Computed values

formula; space group; case; theory; remark; result
2H-WSe2; -; indium-for-tungsten substitution; DD-RSH-CAM; this method missed its lab check on levels; "zero phonon line (electron capture at charge 0) 0.89 eV; relaxation energy (electron capture at charge 0) 0.08 eV; emission peak if radiative (electron capture at charge 0) 0.81 eV; emission width at 300 K (electron capture at charge 0) 0.15 eV"
zinc-blende AlP; F-43m; oxygen-for-phosphorus substitution; HSE; this method missed its lab check on levels; "zero phonon line (hole capture at charge 0) 1.76 eV; relaxation energy (hole capture at charge 0) 0.47 eV; mean phonon energy (hole capture at charge 0) 38 meV; lower bound on the Huang Rhys factor (hole capture at charge 0) 12.4; classical barrier to nonradiative capture (hole capture at charge 0) 0.88 eV; emission peak if radiative (hole capture at charge 0) 1.29 eV"
zinc-blende GeSi; F-43m; Ni on Si's site; DD-RSH-CAM; this method missed its lab check on levels; "zero phonon line (electron capture at charge 0) 0.62 eV; relaxation energy (electron capture at charge 0) 0.22 eV; mean phonon energy (electron capture at charge 0) 23 meV; lower bound on the Huang Rhys factor (electron capture at charge 0) 9.3; classical barrier to nonradiative capture (electron capture at charge 0) 0.19 eV; emission peak if radiative (electron capture at charge 0) 0.41 eV"
ZrO2; Pca2_1; molybdenum-for-zirconium substitution; DD-RSH-CAM; a charge may not be stable; "zero phonon line (electron capture at charge +1) 3.49 eV; relaxation energy (electron capture at charge +1) 1.06 eV; mean phonon energy (electron capture at charge +1) 79 meV; lower bound on the Huang Rhys factor (electron capture at charge +1) 13.4; classical barrier to nonradiative capture (electron capture at charge +1) 1.39 eV; emission peak if radiative (electron capture at charge +1) 2.43 eV"
2H-WS2; P63/mmc; Ru on W's site; r2SCAN+rVV10 with HSE06 band edges; -; "zero phonon line (electron capture at charge +1) 1.08 eV; relaxation energy (electron capture at charge +1) 0.17 eV; mean phonon energy (electron capture at charge +1) 21 meV; lower bound on the Huang Rhys factor (electron capture at charge +1) 7.8; classical barrier to nonradiative capture (electron capture at charge +1) 1.26 eV; emission width at 300 K (electron capture at charge +1) 0.22 eV"
diamond-cubic Ge; Fd-3m; Te on Ge's site; DD-RSH-CAM; "an unsure finite-size correction; a charge may not be stable; this method missed its lab check on levels"; "zero phonon line (hole capture at charge +1) 0.45 eV; relaxation energy (hole capture at charge +1) 0.12 eV; mean phonon energy (hole capture at charge +1) 25 meV; lower bound on the Huang Rhys factor (hole capture at charge +1) 4.9; classical barrier to nonradiative capture (hole capture at charge +1) 0.22 eV; emission peak if radiative (hole capture at charge +1) 0.33 eV"
2H-MoS2; -; aluminum interstitial; r2SCAN+rVV10 with HSE06 band edges; a lower state may be missing; "zero phonon line (electron capture at charge +2) 1.01 eV; relaxation energy (electron capture at charge +2) 0.03 eV; emission width at 300 K (electron capture at charge +2) 0.09 eV"
wurtzite GaN; P6_3mc; argon interstitial; HSE; "the carriers may be the host's own; a lower state may be missing; this method missed its lab check on levels"; "zero phonon line (electron capture at charge +1) 1.84 eV; relaxation energy (electron capture at charge +1) 1.05 eV; mean phonon energy (electron capture at charge +1) 65 meV; lower bound on the Huang Rhys factor (electron capture at charge +1) 16.2; classical barrier to nonradiative capture (electron capture at charge +1) 0.15 eV; emission peak if radiative (electron capture at charge +1) 0.79 eV"
alpha-Al2O3; R-3c; vanadium-for-aluminum substitution; DD-RSH-CAM; this method missed its lab check on levels; "zero phonon line (hole capture at charge -1) 6.22 eV; relaxation energy (hole capture at charge -1) 1.20 eV; mean phonon energy (hole capture at charge -1) 94 meV; lower bound on the Huang Rhys factor (hole capture at charge -1) 12.8; classical barrier to nonradiative capture (hole capture at charge -1) 5.23 eV; emission peak if radiative (hole capture at charge -1) 5.01 eV"
C-type Y2O3; -; carbon-for-yttrium substitution, 24d site, 6-fold O coordination, mean distance 2.28 Å; HSE; "a charge may not be stable; this method missed its lab check on levels"; "zero phonon line (hole capture at charge -2) 5.20 eV; relaxation energy (hole capture at charge -2) 1.51 eV; mean phonon energy (hole capture at charge -2) 100 meV; lower bound on the Huang Rhys factor (hole capture at charge -2) 15.2; classical barrier to nonradiative capture (hole capture at charge -2) 2.26 eV; emission peak if radiative (hole capture at charge -2) 3.69 eV"
rhombohedral AlF3; -; zinc-for-aluminum substitution; DD-RSH-CAM; "a lower state may be missing; this method missed its lab check on levels"; "zero phonon line (electron capture at charge 0) 11.12 eV; relaxation energy (electron capture at charge 0) 2.06 eV; mean phonon energy (electron capture at charge 0) 91 meV; lower bound on the Huang Rhys factor (electron capture at charge 0) 22.7; classical barrier to nonradiative capture (electron capture at charge 0) 9.98 eV; emission peak if radiative (electron capture at charge 0) 9.06 eV"
As2Se3; C2/m; C on Se's site, on the 4i site with 3 As neighbours at a mean 2.64 Å; r2SCAN+rVV10 with HSE06 band edges; this method missed its lab check on levels; "zero phonon line (hole capture at charge -4) 0.55 eV; relaxation energy (hole capture at charge -4) 0.12 eV; mean phonon energy (hole capture at charge -4) 24 meV; lower bound on the Huang Rhys factor (hole capture at charge -4) 5.0; classical barrier to nonradiative capture (hole capture at charge -4) 0.39 eV; emission width at 300 K (hole capture at charge -4) 0.19 eV"
CuAu-ordered GaAlAs2; P-4m2; Cr on Al's site, an ordered alloy; DD-RSH-CAM; this method missed its lab check on levels; "zero phonon line (electron capture at charge 0) 1.40 eV; relaxation energy (electron capture at charge 0) 0.19 eV; mean phonon energy (electron capture at charge 0) 28 meV; lower bound on the Huang Rhys factor (electron capture at charge 0) 6.8; classical barrier to nonradiative capture (electron capture at charge 0) 1.95 eV; emission peak if radiative (electron capture at charge 0) 1.21 eV"
monoclinic HfO2; P21/c; Nb on Hf's site; HSE; this method missed its lab check on levels; "zero phonon line (hole capture at charge 0) 3.75 eV; relaxation energy (hole capture at charge 0) 0.93 eV; mean phonon energy (hole capture at charge 0) 80 meV; lower bound on the Huang Rhys factor (hole capture at charge 0) 11.6; classical barrier to nonradiative capture (hole capture at charge 0) 2.15 eV; emission peak if radiative (hole capture at charge 0) 2.82 eV"
ordered Ga0.125Al0.875N; Cm; iron interstitial, alloy with an ordered atomic arrangement; r2SCAN with HSE06 band edges; a lower state may be missing; "zero phonon line (hole capture at charge 0) 3.60 eV; relaxation energy (hole capture at charge 0) 1.14 eV; emission width at 300 K (hole capture at charge 0) 0.68 eV"
rutile GeO2; P4_2/mnm; boron-for-germanium substitution; r2SCAN with HSE06 band edges + a polaron self-interaction correction; this method missed its lab check on levels; "zero phonon line (electron capture at charge 0) 2.36 eV; relaxation energy (electron capture at charge 0) 1.10 eV; mean phonon energy (electron capture at charge 0) 67 meV; lower bound on the Huang Rhys factor (electron capture at charge 0) 16.3; classical barrier to nonradiative capture (electron capture at charge 0) 0.37 eV; emission width at 300 K (electron capture at charge 0) 0.69 eV"
ordered GeSe0.75S0.25; P-1; chromium interstitial, alloy with an ordered atomic arrangement; HSE; "a lower state may be missing; this method missed its lab check on levels"; zero phonon line (electron capture at charge +2) 0.79 eV
MgO; Fm-3m; Pt on Mg's site; HSE; -; "zero phonon line (hole capture at charge 0) 3.30 eV; relaxation energy (hole capture at charge 0) 1.48 eV; mean phonon energy (hole capture at charge 0) 63 meV; lower bound on the Huang Rhys factor (hole capture at charge 0) 23.5; classical barrier to nonradiative capture (hole capture at charge 0) 0.56 eV; emission peak if radiative (hole capture at charge 0) 1.82 eV"
zinc-blende GaSb; F-43m; Fe on Ga's site; r2SCAN+rVV10 with HSE06 band edges; "an unsure finite-size correction; this method missed its lab check on levels"; zero phonon line (electron capture at charge 0) 0.57 eV
tetragonal MgF2; -; gallium-for-magnesium substitution; r2SCAN with HSE06 band edges; this method missed its lab check on levels; "zero phonon line (hole capture at charge -1) 6.89 eV; relaxation energy (hole capture at charge -1) 2.26 eV; mean phonon energy (hole capture at charge -1) 49 meV; lower bound on the Huang Rhys factor (hole capture at charge -1) 46.6; classical barrier to nonradiative capture (hole capture at charge -1) 2.37 eV; emission width at 300 K (hole capture at charge -1) 0.91 eV"
beta-Si3N4; -; antimony-for-silicon substitution; r2SCAN with HSE06 band edges; this method missed its lab check on levels; "zero phonon line (hole capture at charge 0) 3.36 eV; relaxation energy (hole capture at charge 0) 1.17 eV; mean phonon energy (hole capture at charge 0) 83 meV; lower bound on the Huang Rhys factor (hole capture at charge 0) 14.1; classical barrier to nonradiative capture (hole capture at charge 0) 1.01 eV; emission width at 300 K (hole capture at charge 0) 0.77 eV"
rhombohedral BaTiO3; R3m; Al on Ti's site; r2SCAN with HSE06 band edges + a polaron self-interaction correction; "a charge may not be stable; this method missed its lab check on levels"; "zero phonon line (electron capture at charge 0) 3.18 eV; relaxation energy (electron capture at charge 0) 1.16 eV; mean phonon energy (electron capture at charge 0) 52 meV; lower bound on the Huang Rhys factor (electron capture at charge 0) 22.3; classical barrier to nonradiative capture (electron capture at charge 0) 0.87 eV; emission width at 300 K (electron capture at charge 0) 0.66 eV"
yttrium aluminum garnet (Y3Al5O12); -; silicon-for-aluminum substitution, 24d site, 4-fold O coordination, mean distance 1.77 Å; DD-RSH-CAM; this method missed its lab check on levels; "zero phonon line (hole capture at charge 0) 7.27 eV; relaxation energy (hole capture at charge 0) 1.09 eV; mean phonon energy (hole capture at charge 0) 64 meV; lower bound on the Huang Rhys factor (hole capture at charge 0) 17.1; classical barrier to nonradiative capture (hole capture at charge 0) 8.78 eV; emission peak if radiative (hole capture at charge 0) 6.19 eV"
wurtzite ZnO; P63mc; vanadium (V, which isn't a vacancy) on Zn's site; r2SCAN with HSE06 band edges; "an unsure finite-size correction; this method missed its lab check on levels"; "zero phonon line (electron capture at charge +3) 1.54 eV; relaxation energy (electron capture at charge +3) 0.86 eV; mean phonon energy (electron capture at charge +3) 68 meV; lower bound on the Huang Rhys factor (electron capture at charge +3) 12.7; classical barrier to nonradiative capture (electron capture at charge +3) 0.13 eV; emission width at 300 K (electron capture at charge +3) 0.61 eV"
cubic SrTiO3; -; arsenic interstitial; r2SCAN with HSE06 band edges; a lower state may be missing; "zero phonon line (hole capture at charge -1) 2.68 eV; relaxation energy (hole capture at charge -1) 0.68 eV; mean phonon energy (hole capture at charge -1) 65 meV; lower bound on the Huang Rhys factor (hole capture at charge -1) 10.5; classical barrier to nonradiative capture (hole capture at charge -1) 1.47 eV; emission width at 300 K (hole capture at charge -1) 0.54 eV"
cubic diamond (C); -; substitutional zinc atom; HSE; -; "zero phonon line (hole capture at charge -2) 3.02 eV; relaxation energy (hole capture at charge -2) 0.13 eV; mean phonon energy (hole capture at charge -2) 124 meV; lower bound on the Huang Rhys factor (hole capture at charge -2) 1.1; classical barrier to nonradiative capture (hole capture at charge -2) 15.73 eV; emission peak if radiative (hole capture at charge -2) 2.89 eV"
B-Nb2O5; C2/c; indium-for-niobium substitution; DD-RSH-CAM; -; "zero phonon line (electron capture at charge -1) 2.85 eV; relaxation energy (electron capture at charge -1) 1.81 eV; mean phonon energy (electron capture at charge -1) 50 meV; lower bound on the Huang Rhys factor (electron capture at charge -1) 35.8; classical barrier to nonradiative capture (electron capture at charge -1) 0.15 eV; emission peak if radiative (electron capture at charge -1) 1.04 eV"
ordered Sc0.125Al0.875N; Cm; carbon-for-scandium substitution, alloy with an ordered atomic arrangement; r2SCAN with HSE06 band edges; "a charge may not be stable; this method missed its lab check on levels"; "zero phonon line (hole capture at charge 0) 4.17 eV; relaxation energy (hole capture at charge 0) 1.22 eV; mean phonon energy (hole capture at charge 0) 66 meV; lower bound on the Huang Rhys factor (hole capture at charge 0) 18.6; classical barrier to nonradiative capture (hole capture at charge 0) 1.78 eV; emission width at 300 K (hole capture at charge 0) 0.72 eV"
ZnInGaO4; R3m; Ag on Zn's site; r2SCAN with HSE06 band edges; this method missed its lab check on levels; "zero phonon line (electron capture at charge +1) 1.70 eV; relaxation energy (electron capture at charge +1) 0.78 eV; mean phonon energy (electron capture at charge +1) 63 meV; lower bound on the Huang Rhys factor (electron capture at charge +1) 12.2; classical barrier to nonradiative capture (electron capture at charge +1) 0.28 eV; emission width at 300 K (electron capture at charge +1) 0.57 eV"
sinoite (Si2ON2); -; ruthenium-for-silicon substitution; r2SCAN with HSE06 band edges; -; "zero phonon line (hole capture at charge -1) 3.76 eV; relaxation energy (hole capture at charge -1) 1.15 eV; mean phonon energy (hole capture at charge -1) 77 meV; lower bound on the Huang Rhys factor (hole capture at charge -1) 14.9; classical barrier to nonradiative capture (hole capture at charge -1) 1.49 eV; emission width at 300 K (hole capture at charge -1) 0.74 eV"
LiNbO3-type LiTaO3; -; germanium-for-tantalum substitution; r2SCAN with HSE06 band edges; "a charge may not be stable; this method missed its lab check on levels"; "zero phonon line (electron capture at charge 0) 4.35 eV; relaxation energy (electron capture at charge 0) 1.09 eV; mean phonon energy (electron capture at charge 0) 60 meV; lower bound on the Huang Rhys factor (electron capture at charge 0) 18.1; classical barrier to nonradiative capture (electron capture at charge 0) 2.44 eV; emission width at 300 K (electron capture at charge 0) 0.66 eV"
4H-SiC; P63mc; Ir on Si's site, on the 2b site with 4 C neighbours at a mean 1.89 Å; r2SCAN with HSE06 band edges; -; "zero phonon line (hole capture at charge 0) 1.92 eV; relaxation energy (hole capture at charge 0) 0.28 eV; mean phonon energy (hole capture at charge 0) 84 meV; lower bound on the Huang Rhys factor (hole capture at charge 0) 3.3; classical barrier to nonradiative capture (hole capture at charge 0) 2.38 eV; emission width at 300 K (hole capture at charge 0) 0.38 eV"